- HgSO4 [F-43m]: PBEsol+U static dielectric constant 6